Computed values

Crystal  System  Functional  Remark  Result
a-InGaZnO (In:Ga:Zn = 2:1:3)  Ga atom (bonded to 4 O; 3.91 Å from the defect) at interstitial H (charge -1; as H on metal; nearest metals Ga at 1.6 Å, In at 2.1 Å, In at 2.9 Å, Zn at 3.4 Å and Ga at 3.7 Å)  LAK on r2SCAN geometries  such values missed their lab check; a learned potential made the glass; usually not the lowest form at this charge; includes a lasting rearrangement of the glass; the sign means little, as η is near 1  gallium-71 quadrupolar coupling C_Q 19.5 MHz
reaction CHC(O)CHCO* + O* → CC(O)CHCO* + OH* on the Rh(100) surface  -  harmonic transition-state theory on optB88-vdW//rev-vdW-DF2  the same calculation in rev-vdW-DF2 missed its lab check on barriers  log10 of the forward rate constant in s⁻¹ at 200 °C, per site at unit coverages 2.9; log10 of the forward rate constant in s⁻¹ at 300 °C, per site at unit coverages 4.6; log10 of the forward rate constant in s⁻¹ at 400 °C, per site at unit coverages 5.8; log10 of the reverse rate constant in s⁻¹ at 300 °C, per site at unit coverages 4.4
adsorbed AlI3 on RhAl(110) (mixed Al/Rh termination, Cl precoverage 5.9 nm⁻²)  1.01 nm² surface supercell  RPBE//rev-vdW-DF2  the same calculation in rev-vdW-DF2 missed its lab check on clean surfaces; an adsorbate has partly split; a ligand has nearly left the adsorbed molecule; an adsorbed state may be short-lived; it may split as it lands  weakening of adsorption relative to the clean surface (positive if weaker) 1.55 eV
NH2 on the (0001) surface of ruthenium precovered with 3.9 C2H5 species per nm²  1.02 nm² surface supercell  RPBE//rev-vdW-DF2  the same calculation in rev-vdW-DF2 missed its lab check on clean surfaces  formation energy referenced to gas-phase NH3 and H2 0.05 eV; weakening of adsorption relative to the clean surface (positive if weaker) 0.23 eV